WMo2O6 in C222, #21 by r2SCAN (remark: doubtful: it includes the strain energy of another functional's geometry) => enthalpy of formation -1.56 eV per atom
LiAgAl2Sn2Se8 in Imm2, #44 by rSCAN (remark: doubtful: it includes the strain energy of another functional's geometry) => enthalpy of formation -0.73 eV per atom
Mo4Fe in I4/m, #87 by PET-OMat-S (machine-learned potential) => enthalpy of formation 0.12 eV per atom
CaBiSbB2O7 in R3, #146 by HSE06 => enthalpy of formation -2.11 eV per atom
Tl2Pd3Se4 in Fmmm, #69 by r2SCAN (remark: doubtful: it includes the strain energy of another functional's geometry) => enthalpy of formation -0.41 eV per atom
Sr2TiPbO6 in R-3, #148 by SevenNet-0 (machine-learned potential) => enthalpy of formation -2.43 eV per atom
ZrCu2Si in P63/mmc by MACE-MPA-0 (machine-learned potential) => enthalpy of formation -0.37 eV per atom
Zn2SnPbAs2Sb2 in Ama2, #40 by PET-OMAD-S (machine-learned potential) => enthalpy of formation 0.01 eV per atom
Al7As3Bi4 in R3m by HSE06 (remark: doubtful: it includes the strain energy of another functional's geometry) => enthalpy of formation -0.22 eV per atom
Ge3Bi6SbAs2 in C2/m, #12 by r2SCAN => enthalpy of formation 0.19 eV per atom
TaMoCo5Ni in P4/mmm, #123 by RPA@PBEsol (remark: doubtful: it includes the strain energy of another functional's geometry) => enthalpy of formation -0.06 eV per atom
Pd2AsTe in P-6m2 by BLYP => enthalpy of formation -0.22 eV per atom
Ru2Ir3Co in Amm2 by rSCAN (remark: doubtful: it includes the strain energy of another functional's geometry) => enthalpy of formation 0.04 eV per atom
Sr3NiBi2O9 in P-3m1 by optB88-vdW (remark: doubtful: it includes the strain energy of another functional's geometry) => enthalpy of formation -1.93 eV per atom
K4AuI2Cl in P-1 by PBEsol => enthalpy of formation -1.31 eV per atom
Ti5Co4Al in P4/mmm, #123 by PBEsol => enthalpy of formation -0.40 eV per atom
NbCrB2 in Amm2, #38 by OFR2 => enthalpy of formation -0.57 eV per atom
HfTiRuCo in P4mm by PBEsol => enthalpy of formation -0.55 eV per atom
Fe5S6 in P-31c, #163 by PET-OMat-S (machine-learned potential) => enthalpy of formation -0.35 eV per atom
Mg4La4CdHg3In4 in P-43m by PET-OMat-S (machine-learned potential) => enthalpy of formation -0.45 eV per atom
Ti2NbSb in P4/mmm, #123 by MS-B86bl => enthalpy of formation -0.40 eV per atom
Y2Ga2Se in R-3m, #166 by PBEsol => enthalpy of formation -1.22 eV per atom
Ni7Li3 in C2/m, #12 by PBEsol => enthalpy of formation 0.06 eV per atom
HfTiNbGa in P4mm, #99 by r2SCAN => enthalpy of formation -0.28 eV per atom
Rb2CdGeSe4 in I-4, #82 by MS-B86bl (remark: doubtful: it includes the strain energy of another functional's geometry) => enthalpy of formation -0.80 eV per atom
L21 MnRu2Sb by RPA@PBEsol (remark: doubtful: it includes the strain energy of another functional's geometry) => enthalpy of formation -0.23 eV per atom
CdScSbS in R3m, #160 by PBEsol => enthalpy of formation -0.55 eV per atom
InPt5Pd2 in I4/mmm, #139 by r²SCAN+SOC (remark: doubtful: it includes the strain energy of another functional's geometry) => enthalpy of formation -0.21 eV per atom
Mg5Sc3 in Cmmm, #65 by HSE06 => enthalpy of formation -0.04 eV per atom
Cu2Cd2SSe3 in Cmmm, #65 by PET-MAD-S 1.6 (machine-learned potential) => enthalpy of formation -0.24 eV per atom
Sc6In2CN in P4/mmm, #123 by r2SCAN => enthalpy of formation -1.08 eV per atom
K2BaIrO5 in Immm, #71 by vdW-DF-cx (remark: doubtful: it includes the strain energy of another functional's geometry) => enthalpy of formation -1.76 eV per atom